{"compound": "AlGe2N3", "space_group": "Pmn2_1", "method": "r²SCAN+rVV10", "mean atomic volume [A^3/atom]": 12.7}